At the r2SCAN+SOC level, tetragonal CuZn2WAs4 (I-42m, No. 121) shows a DOS within ~0.2 eV of EF of 0.497 states/eV per atom.